First-principles data

We ran OFR2 on VMnNi2 [I4/mmm] (remark: doubtful: it includes the strain energy of another functional's geometry) and found that its enthalpy of formation is -0.20 eV atom⁻¹.
When CaY2Au2AgIn3 [Imm2] is calculated with r2SCAN, the enthalpy of formation is -0.74 eV atom⁻¹.
We ran vdW-DF2 on Ba$_{3}$Lu$_{2}$S$_{6}$ [I4/mmm] (remark: doubtful: it includes the strain energy of another functional's geometry) and found that its enthalpy of formation is -2.47 eV atom⁻¹.
We ran r2SCAN on Mg$_{2}$CoCuN$_{2}$ [Pmmm] (remark: doubtful: two programs disagree under PBEsol) and found that its enthalpy of formation is -0.36 eV atom⁻¹.
When FeNi$_{3}$S$_{4}$ [P$\bar{4}$3m] is calculated with MACE-MPA-0 (machine-learned potential), the enthalpy of formation is -0.41 eV atom⁻¹.
We ran r2SCAN on TaNi$_{3}$Ge$_{2}$ [P6$_{3}$/mmc] and found that its enthalpy of formation is -0.30 eV atom⁻¹.
We ran rVV10 on AmNTe [P4/nmm] and found that its enthalpy of formation is -0.94 eV atom⁻¹.
When AlGaTe$_{3}$ [Pmm2] is calculated with r2SCAN, the enthalpy of formation is -0.47 eV atom⁻¹.
We ran MACE-MPA-0 (machine-learned potential) on Ni9PdSn2 [P4/mmm] and found that its enthalpy of formation is -0.10 eV atom⁻¹.
We ran AM05 on Pt4Ni4Ga [I4/mmm] (remark: doubtful: it includes the strain energy of another functional's geometry) and found that its enthalpy of formation is -0.24 eV atom⁻¹.
When SiGeSb$_{2}$Se$_{6}$ [R$\bar{3}$] (ordering with R$\bar{3}$ symmetry, 0% of pairs unlike) is calculated with r2SCAN+rVV10 (remark: doubtful: it includes the strain energy of another functional's geometry), the enthalpy of formation is -0.32 eV atom⁻¹.
When Ca$_{8}$Pd [Fm$\bar{3}$m] is calculated with vdW-DF-cx, the enthalpy of formation is -0.16 eV atom⁻¹.
We ran PBEsol on Ir5Al7 [P3m1] and found that its enthalpy of formation is -0.39 eV atom⁻¹.
We ran PBEsol on BaMg$_{2}$Ni$_{3}$ [P4/mmm] and found that its enthalpy of formation is 0.12 eV atom⁻¹.
When YInC$_{3}$N$_{6}$ [Cm] is calculated with RPA@r2SCAN, the enthalpy of formation is -0.30 eV atom⁻¹.
When AlB3N2As2 [Pmm2] is calculated with rev-vdW-DF2, the enthalpy of formation is 0.16 eV atom⁻¹.
We ran r2SCAN on Au$_{4}$In$_{3}$Sn$_{3}$Sb$_{2}$ [R3m] and found that its enthalpy of formation is -0.09 eV atom⁻¹.
We ran LAK on Y$_{2}$ZrC$_{3}$ [P$\bar{3}$m1] (remark: doubtful: it includes the strain energy of another functional's geometry) and found that its enthalpy of formation is -0.33 eV atom⁻¹.
When InAl2GaSb3As [Pm] is calculated with SG4, the enthalpy of formation is -0.05 eV atom⁻¹.
When Y$_{4}$Pb$_{3}$Si$_{5}$ [C2] is calculated with PBEsol, the enthalpy of formation is -0.35 eV atom⁻¹.
We ran r2SCAN on Co5CuAl6 [Cmmm] (remark: doubtful) and found that its enthalpy of formation is -0.49 eV atom⁻¹.
When Ca$_{2}$PdZn$_{2}$ [Immm] is calculated with PET-OMat-S (machine-learned potential), the enthalpy of formation is -0.49 eV atom⁻¹.
When ordered Ba$_{0.75}$Sr$_{0.25}$O [Cmmm] is calculated with HSE06, the enthalpy of formation is -2.59 eV atom⁻¹.
When V$_{2}$N [P4$_{2}$/mnm] is calculated with r2SCAN, the enthalpy of formation is -1.00 eV atom⁻¹. Measurements on V2N (P-31m) find a formation enthalpy of -264.5 kJ/mol (298 K).